With r2SCAN meta-GGA, we obtain for scandium niobate (ScNbO₄) (space group #88) a maximum polar-mode LO frequency ω_LO of 831 cm⁻¹.

Calculations on SrSi2O5 (space group Cmce) (at 600 K) with r2SCAN meta-GGA yield an intragrain lattice thermal conductivity along a for a grain size of 100 nm of 4.2 W/m-K, a b-axis κ_ph within one 100 nm crystallite of 3.1 W/m-K and a lattice thermal conductivity along the c axis within a single 100 nm grain of 1.6 W/m-K.

With r²SCAN + SOC, we obtain for electrons in CdZnO2 (space group Pmn21) (remark: The undoped crystal's own electrons and holes change the coefficient by 10 μV/K or more up to 10¹⁸ per cm³ at 600 K and up to 10¹⁹ at 900 K, and the second set's often at heavier doping and lower temperature too. Those values hang on the gap, and on giving electrons and holes the same relaxation time. r2SCAN usually makes a gap too narrow. HSE06 gives these bands a gap of 1.47 eV) a (PF/τ)_max (300 K) of 1.1 ×10¹⁰ W/(m K² s), a (PF/τ)_max (600 K) of 3.3 ×10¹⁰ W/(m K² s) and a (PF/τ)_max (900 K) of 6.4 ×10¹⁰ W/(m K² s).

Calculations on Mo₂Te₃Se (space group #156) with r²SCAN+rVV10 and r²SCAN (remark: signs depend on the cell's orientation) yield a piezoelectric matrix element d15 (strain-charge form) of 1.4 pC/N, a piezoelectric matrix element d22 (strain-charge form) of 0.3 pC/N, a piezoelectric matrix element d31 (strain-charge form) of -0.1 pC/N and a piezoelectric matrix element d33 (strain-charge form) of 4.2 pC/N.

With r2SCAN meta-GGA, we obtain for Na₄Al₃Si₃O₁₂I (space group #218) (remark: signs depend on the cell's orientation) a Pockels coefficient r41 of -0.21 pm/V.

Calculations on K4Cu2SbAs (space group Amm2) with r²SCAN+rVV10 yield an average second-order on-site IFC of K atoms of 27 N/m, an average second-order on-site IFC of Cu atoms of 80 N/m, an average second-order on-site IFC of Sb atoms of 96 N/m and an average second-order on-site IFC of As atoms of 105 N/m.

Calculations on Ba₂CaPd₃O₆ (space group #69) with r2SCAN meta-GGA yield an E_hull of 0.0 meV/atom, an atomisation energy per atom of 4.85 eV/atom and a crystallographic density D_x of 6.42 g cm⁻³.

With r²SCAN+rVV10, we obtain for Ba2SeS (space group Pmmn) (at 300 K) a lattice thermal conductivity along the a axis of 5.3 W/m-K, a phonon thermal conductivity along b of 5.7 W/m-K and a lattice thermal conductivity κ_l in the c direction of 5.0 W/m-K.

With r²SCAN + SOC, we obtain for YbPo (space group #225) (remark: The undoped crystal's own electrons and holes change the coefficient by 10 μV/K or more up to 10²¹ per cm³ at 300 K, up to 10²¹ at 600 K and up to 10²¹ at 900 K, and the second set's often at heavier doping and lower temperature too. Those values, of which some even have their sign reversed, hang on the overlap, and on giving electrons and holes the same relaxation time. r2SCAN can close a real gap. HSE06 gives these bands a gap of 0.45 eV; The holes are so heavy that they may hop rather than move in bands, which the calculation assumes) a 300 K conductivity-to-relaxation-time ratio (undoped) of 30 ×10¹⁸ per Ω m s, a 600 K conductivity-to-relaxation-time ratio (undoped) of 63 ×10¹⁸ per Ω m s and a 900 K conductivity-to-relaxation-time ratio (undoped) of 95 ×10¹⁸ per Ω m s.

With r²SCAN+rVV10, we obtain for P₂Se (space group #11) (at T = 300 K) a median phonon group velocity (heat-carrying modes, κ_max direction) of 2.5 km/s and a τ_median of heat carriers along the axis of largest κ of 11 ps.

With r²SCAN + SOC, we obtain for electrons as charge carriers in BaGa₂H₂ (space group #164) (remark: The undoped crystal's own electrons and holes change the coefficient by 10 μV/K or more up to 10²⁰ per cm³ at 300 K, up to 10²⁰ at 600 K and up to 10²⁰ at 900 K, and the second set's often at heavier doping and lower temperature too. Those values hang on the overlap, and on giving electrons and holes the same relaxation time. r2SCAN can close a real gap. HSE06 gives these bands no gap) a S (600 K, doping 1e+18 cm⁻³) of -25 μV K⁻¹, a S (600 K, doping 1e+19 cm⁻³) of -26 μV K⁻¹, a S (600 K, doping 1e+20 cm⁻³) of -37 μV K⁻¹ and a S (600 K, doping 1e+21 cm⁻³) of -47 μV K⁻¹.

Calculations on BaCa₂Bi₂ (space group #164) with r²SCAN + SOC (remark: The undoped crystal's own electrons and holes change the coefficient by 10 μV/K or more up to 10¹⁸ per cm³ at 900 K, and the second set's often at heavier doping and lower temperature too. Those values hang on the gap, and on giving electrons and holes the same relaxation time. r2SCAN usually makes a gap too narrow. HSE06 gives these bands a gap of 1.18 eV) yield an intrinsic thermopower at 600 K of -443 μV K⁻¹ and an intrinsic thermopower at 900 K of -388 μV K⁻¹.

With r2SCAN meta-GGA, we obtain for BaCa₂Ti₂O₇ (space group #139) an E_form of -3.37 eV/atom.

Calculations on free holes in Y₂CrN₄ (space group #11) with r²SCAN + SOC yield a (PF/τ)_max (300 K) of 10 ×10¹⁰ W/(m K² s), a (PF/τ)_max (600 K) of 20 ×10¹⁰ W/(m K² s) and a (PF/τ)_max (900 K) of 25 ×10¹⁰ W/(m K² s).

With r²SCAN and HSE06, we obtain for BaCu₂V₂O₈ (space group #122) a C11 of 102 GPa, a C12 of 37.3 GPa, a C13 of 46.1 GPa, a C33 of 145 GPa, a C44 of 48.5 GPa and a C66 of 29.1 GPa.

Calculations on C₈H₂₂Al₂F₂N₂O₈P₂ (space group #2) with r²SCAN+rVV10 yield an average second-order on-site IFC of F atoms of 163 N/m.

Calculations on SrAl₂Se₄ (space group #66) with r2SCAN meta-GGA yield a slope of the VB edge energy vs. temperature at T = 300 K in a fixed cell of 0.39 meV/K, a zero-point shift ΔE_VBM without lattice expansion of 80 meV and an electron–phonon renormalisation of the valence band maximum at 300 K with fixed lattice parameters of 162 meV.

With r2SCAN meta-GGA, we obtain for ZnInGaSe2S2 (space group C2) a refractive index for light polarized at θ = 85° from z and φ = 180° from x of 2.436, an index of refraction for b-polarized light of 2.455 and a refractive index for light polarized at θ = 5° from z and φ = 0° from x of 2.473.

With r2SCAN meta-GGA, we obtain for SrCaLaSbO₆ (space group #7) a frequency of the strongest IR mode of 345 cm⁻¹, an intensity of the strongest IR band of 922 km/mol, a sum of IR intensities of 7416 km/mol and a maximum polar-mode LO frequency ω_LO of 688 cm⁻¹.

With r2SCAN meta-GGA, we obtain for Sr₂MgAu₄Al₃ (space group #115) a λ_ep of 0.61, a share of the total EPC constant due to the three lowest-frequency phonon branches of 35 %, a critical temperature for superconductivity of 1.3 K, an anisotropic superconducting transition temperature of 1.4 K, a superconducting transition temperature from the McMillan formula of 1.6 K and a superconducting transition temperature from the Allen–Dynes formula of 1.7 K.

With r2SCAN meta-GGA, we obtain for PdPtS2 (space group Pmmm) (at 300 K) a median mean free path Λ of thermal energy carriers of 150 nm, a median phonon group velocity (heat-carrying modes) of 2.7 km/s and a median relaxation time of heat-carrying phonons of 52 ps.

With r2SCAN meta-GGA, we obtain for calcium hafnium sulfide (CaHfS₃) (space group #62) a frequency of the strongest IR mode of 124 cm⁻¹, an intensity of the strongest IR band of 479 km/mol, a sum of IR intensities of 4250 km/mol and a maximum polar-mode LO frequency ω_LO of 387 cm⁻¹.

With r2SCAN meta-GGA, we obtain for Ba₃Al₅ (space group #194) a Δ_SC of 0.96 meV, a relative spread of the superconducting gap of 91 %, a London length λ_L of 110 nm, a superconducting coherence length of 40 nm, a phonon-enhanced Sommerfeld coefficient of 19 mJ/(K² mol of formula units) and a D(E_F) including both spins of 0.52 per eV per atom.

Calculations on SrCa₂Te₃ (space group #71) with r²SCAN+rVV10 and r²SCAN yield a dimensionless Fröhlich hole–phonon coupling constant of 1.38, a hole-polaron binding energy E_b of 35 meV, a polaron-renormalised hole mass of 0.69 mₑ and an average ħω_LO of 25 meV.

With HSE06 + SOC, we obtain for electrons in TlAlMo2O8 (space group P-3m1) a S (300 K, doping 1e+18 cm⁻³) of -748 μV K⁻¹, a S (300 K, doping 1e+19 cm⁻³) of -551 μV K⁻¹, a S (300 K, doping 1e+20 cm⁻³) of -357 μV K⁻¹ and a S (300 K, doping 1e+21 cm⁻³) of -183 μV K⁻¹.

Calculations on free holes in Ba₂AgBi (space group #225) with r²SCAN + SOC (remark: The undoped crystal's own electrons and holes change the coefficient by 10 μV/K or more up to 10¹⁸ per cm³ at 300 K, up to 10¹⁹ at 600 K and up to 10²⁰ at 900 K, and the second set's often at heavier doping and lower temperature too. Those values, of which some even have their sign reversed, hang on the gap, and on giving electrons and holes the same relaxation time. r2SCAN usually makes a gap too narrow. HSE06 gives these bands a gap of 0.23 eV) yield a S (600 K, doping 1e+18 cm⁻³) of -13 μV K⁻¹, a S (600 K, doping 1e+19 cm⁻³) of 147 μV K⁻¹, a S (600 K, doping 1e+20 cm⁻³) of 200 μV K⁻¹ and a S (600 K, doping 1e+21 cm⁻³) of 85 μV K⁻¹.

With HSE06 + SOC, we obtain for free holes in sodium indate (NaInO₂) (space group #166) a (PF/τ)_max (300 K) of 65 ×10¹⁰ W/(m K² s), a (PF/τ)_max (600 K) of 89 ×10¹⁰ W/(m K² s) and a (PF/τ)_max (900 K) of 91 ×10¹⁰ W/(m K² s).

Calculations on ZrOs (space group Pm-3m) with r2SCAN meta-GGA yield a resistivity ρ at 300 K of 4.1 uOhm cm.

Calculations on electrons as charge carriers in Ba₃Lu₂O₆ (space group #139) with HSE06 + SOC yield a S (900 K, doping 1e+18 cm⁻³) of -639 μV K⁻¹, a S (900 K, doping 1e+19 cm⁻³) of -440 μV K⁻¹, a S (900 K, doping 1e+20 cm⁻³) of -242 μV K⁻¹ and a S (900 K, doping 1e+21 cm⁻³) of -66 μV K⁻¹.

With r²SCAN+U+rVV10, we obtain for RbVCl₃ (space group #194) (at T = 300 K) a median mean free path Λ of thermal energy carriers of 2.5 nm, a median phonon group velocity (heat-carrying modes) of 1.8 km/s and a median relaxation time of heat-carrying phonons of 1.6 ps.

With r2SCAN meta-GGA, we obtain for CuScSeS (space group #12) an rms displacement of Se along the a axis at 298 K of 0.081 Å, a root mean square displacement (RMSD) of Se along the crystallographic b axis at 298 K of 0.092 Å, a root-mean-square displacement of selenium along the c axis at 298 K of 0.086 Å, an rms displacement of S along the a axis at 298 K of 0.086 Å, a root mean square displacement (RMSD) of S along the crystallographic b axis at 298 K of 0.078 Å and a root-mean-square displacement of sulfur along the c axis at 298 K of 0.092 Å.

With r2SCAN meta-GGA, we obtain for Ca2Bi2O5 (space group P21/c) (remark: has imaginary modes) a min. phonon freq. (imag. as negative) of -60 cm⁻¹, a maximum phonon frequency of 649 cm⁻¹ and a highest zone-center longitudinal optical phonon frequency of 649 cm⁻¹.